Calculations on a neutral Mo vacancy in TaMo2CN2 (P-6m2) (24-atom cell) with rev-vdW-DF2 yield an electronic DOS in a window of about ±0.4 eV centered on the Fermi energy of 0.304 states/eV per atom.

Calculations on a 2D slab of ordered SnS0.5Se0.5 (Pmc21, No. 26) (3 layers) with GLLB-SC yield a calculated band-gap energy of 1.32 eV.

With OFR2, we obtain for Al4NPAs2 (Pmm2, No. 25) an electronic DOS in a window of about ±0.4 eV centered on the Fermi energy of 0.041 states/eV per atom.

Calculations on Hf substituting for Ag in AgGaTe2 (I-42d) (1 in 8) with r2SCANh (remark: doubtful: the moment doesn't fit the electron count, so bands are partly filled on this k-mesh) yield a calculated largest gap near E_F of 0.782 eV, a calculated HOMO-LUMO energy gap ΔE_HL of 0.000 eV, a total spin magnetic moment of the cell of 0.750 μB and a largest atomic spin magnetic moment of 0.449 μB. Experimentally, undoped AgGaTe2 (chalcopyrite, I-42d) has a band gap of 1.35 eV.

With rVV10, we obtain for a substitutional titanium impurity at the gallium site (Ti_{Ga}) in GaS (gallium(II) sulfide) (R-3m, No. 166) (25% Ti) (remark: doubtful: the moment doesn't fit the electron count, so bands are partly filled on this k-mesh) a total spin magnetic moment of the cell of 0.549 μB and a largest atomic spin magnetic moment of 0.340 μB.

Calculations on monoclinic tungsten trioxide (P21/c, No. 14) with hybrid DFT (HSE06) yield a calculated largest gap near E_F of 2.670 eV and a calculated HOMO-LUMO energy gap ΔE_HL of 2.670 eV. In experiments on it, the band gap is 2.7 eV.

With DFT (r2SCAN), we obtain for a neutral S vacancy (2-fold site) in Al2S3 (I41md) (40-atom cell) a calculated largest gap near E_F of 3.212 eV and a calculated HOMO-LUMO energy gap ΔE_HL of 3.212 eV. When undoped Al2S3 (wurtzite) is measured, the band gap is 4.1 eV (298 K).

With PET-MAD-S 1.6 (machine-learned potential), we obtain for the (100) surface of CsRbCaCl4 (I4mm) (10.6 Å film) an E_surf of 0.19 J m⁻².

Calculations on a substitutional iodine impurity at the selenium site (I_{Se}) (site 4 of 6) in TeSe3O (P1, No. 1) (1 in 18) with AM05 yield a total spin magnetic moment of the cell of 1.001 μB and a largest atomic spin magnetic moment of 0.254 μB.

Calculations on the Ti2VMo2 (0001) surface (R-3m, No. 166) (9.0 Å film) with HSEsol yield an E_vac − E_F of 3.43 eV.

Calculations on ordered Sn0.5Ge0.5Sc2Te4 (C222, No. 21) with SevenNet-l3i5 (machine-learned potential) yield a highest Γ-point phonon frequency of the simulation cell of 202.6 cm-1 and a mixing enthalpy with respect to I-4m2 GeSc2Te4 and I-4m2 SnSc2Te4 of 0.165 meV per atom.

With HSEsol, we obtain for the (001) facet of LiAlH4 (lithium aluminum hydride) (I41/a, No. 88) (7.8 Å film) a calculated band-gap energy of 5.30 eV.

Calculations on the Ga2AsBi (110) surface (I-42d, No. 122) (10.6 Å film) with hybrid DFT (HSE06) yield a calculated band-gap energy of 0.98 eV.

With DFT (r2SCAN), we obtain for the (010) surface of CuGe2As3 (Imm2) (11.8 Å film) an electronic DOS in a window of about ±0.2 eV centered on the Fermi energy of 0.171 states/eV per atom.

Calculations on the ordered PbS0.75Se0.25 (100) surface (P21/m, No. 11) (7.9 Å film) with PET-OMat-S (machine-learned potential) yield an E_surf of 0.30 J m⁻².

With DFT (r2SCAN), we obtain for the SrBe2N2 (101) surface (I4/mcm, No. 140) (8.9 Å film) a conduction band minimum below the vacuum level of 1.74 eV.

Calculations on the CrTaC2 (110) surface (P4/mmm, No. 123) (8.6 Å film) with DFT (LDA) yield an electronic DOS in a window of about ±0.2 eV centered on the Fermi energy of 0.870 states/eV per atom and a largest atomic spin magnetic moment of 0.000 μB.

With DFT (PBEsol), we obtain for the ε-dititanium nitride (001) surface (P42/mnm, No. 136) (6.0 Å film) an E_surf of 2.98 J m⁻².

Calculations on PrIrGe (Pnma) with PBEsol+SOC yield an electronic DOS in a window of about ±0.4 eV centered on the Fermi energy of 2.063 states/eV per atom, a largest atomic spin magnetic moment of 1.824 μB and a maximum magnitude of the site-projected orbital moment of 1.319 μB.

With LAK, we obtain for Rb3AuBr2 (Immm, No. 71) a calculated band-gap energy of 3.55 eV.

Calculations on a (100)-oriented film of YCu2Si2 (about 8 Å thick, with Ag for the outermost Cu) with hybrid DFT (HSE06) yield an E_vac − E_F of 4.35 eV.

With DFT (r2SCAN), we obtain for the (311) surface of L12 Fe3Pt (Pm-3m) (5.5 Å film) an electronic DOS in a window of about ±0.2 eV centered on the Fermi energy of 0.672 states/eV per atom, a spin polarization around the Fermi energy of -53.28 % and a largest atomic spin magnetic moment of 3.305 μB.

With r2SCAN+rVV10, we obtain for the (11-20) surface of Sc4IrCoNi2 (R-3m) (11.1 Å film) an electronic DOS in a window of about ±0.2 eV centered on the Fermi energy of 0.576 states/eV per atom.

With DFT (PBEsol), we obtain for O substituting for N in WN (Pm-3m) (1 in 12) an electronic DOS in a window of about ±0.4 eV centered on the Fermi energy of 0.301 states/eV per atom.